We ran HSEsol on a freestanding sheet of P and found that its conduction band minimum below the vacuum level is 3.96 eV.
We ran DFT (PBEsol) on a freestanding sheet of FePTe3 (+1% in-plane uniaxial strain perpendicular to the shortest lattice vector) and found that its conduction band minimum below the vacuum level is 4.69 eV.
When a sheet of SnGeO2 (+2.4% uniaxial strain along a shortest lattice vector) is calculated with r2SCAN meta-GGA, the conduction band minimum below the vacuum level is 2.44 eV.
When a sheet of MoS2 is calculated with HSE06 hybrid DFT, the conduction band minimum below the vacuum level is 4.06 eV.
We ran PBE0@PBE on a freestanding sheet of BiSbSe3 (remark: doubtful) and found that its conduction band minimum below the vacuum level is 4.68 eV.
We ran DFT-LDA on a freestanding sheet of GeSb2SeTe3 (uniaxial strain of +1% parallel to the shortest primitive vector) (remark: doubtful) and found that its conduction band minimum below the vacuum level is 5.06 eV.
When a freestanding sheet of TiS2 (at the lattice parameters of TiSe2) is calculated with WC, the conduction band minimum below the vacuum level is 5.66 eV.
When a sheet of InGaS2 (+1% uniaxial strain along a shortest lattice vector, other dimensions held) is calculated with DFT (PBE), the conduction band minimum below the vacuum level is 4.50 eV.